[PBEsol] Ni2Cu13 [P-1, triclinic], (001)-oriented surface, 13.9 Å thin film: density of electronic states g(E) within roughly 0.2 eV on either side of the Fermi level = 0.433 states/eV per atom
[HSE06] Ba2OsRhO6 [R-3, rhombohedral] (remark: doubtful: it includes the strain energy of another functional's geometry): heat of formation = -1.80 eV per atom
[LDA] SrGaAlSe4 [P4/nbm, tetragonal], (100)-oriented surface, 11.5 Å thin film: CBM depth below vacuum = 4.21 eV
[PET-OMat-S (machine-learned potential)] Ti2Mo2Rh [I4/mmm, tetragonal]: c44 = 78.59 GPa, Poisson's ratio (Hill) = 0.309, longitudinal sound velocity v_l (polycrystalline) = 6.033 km s⁻¹, polycrystalline transverse sound velocity = 3.174 km s⁻¹, Debye temperature Θ_D from the average sound velocity = 424.1 K
[r2SCAN] Y3MoC3 [Cmcm, orthorhombic], substitutional La on the Y site (LaY) (site 1 of 2), La doping level: 16.7%: density of electronic states g(E) within roughly 0.4 eV on either side of the Fermi level = 0.375 states/eV per atom
[optPBE-vdW] Nb8AsP7 [Amm2], C substituting for P (site 3 of 5), 1 in 14: substitutional energy = 2.29 eV
[r2SCAN+D4] BaCa2Mg2In2 [R-3m]: atomic volume = 32.8 Å^3/atom
[r2SCAN+D3(BJ)] HfPtS4 [C2/m, monoclinic], two-dimensional (2D) nanosheet, 1 monolayer: cleavage energy E_cl = 0.33 J/m^2
[HSE06] Zr4RhGa [I422, tetragonal], neutral O in an interstitial position (O(i)), calculated in a cell of 24 atoms: density of electronic states g(E) within roughly 0.4 eV on either side of the Fermi level = 0.763 states/eV per atom
[SG4] Ba2Sr2P2O [I4/mmm, tetragonal]: calculated minimum vertical band gap = 0.559 eV
[MS-PBEl] LiVTiSe4 [Cm, monoclinic]: magnetic moment = 0.29 μB/atom
[PBEsol] Ag2Cu3Al2 [R3m, rhombohedral], neutral vacancy on the Ag sublattice (VAg) (next to 9 Ag and 3 Cu), 28-atom cell, μ_i = μ_i(pure element): formation enthalpy = 0.92 eV
[r2SCAN] Ca2Pd2Ge [C2/c, monoclinic]: smallest interatomic separation = 2.547 Å
[PBEsol] CeNi2Si2 [I4/mmm], (100) surface, 8.0 Å film: surface energy σ = 1.87 J/m^2
[AM05] CsRb2Au3As2 [C2/m, monoclinic]: atomic volume = 30.8 Å^3/atom
[HSE06] Sc5Co2In4 [Pbam, orthorhombic], (100)-oriented surface, 7.5 Å thin film (remark: doubtful: it includes the strain energy of another functional's geometry): surface energy σ = 1.34 J/m^2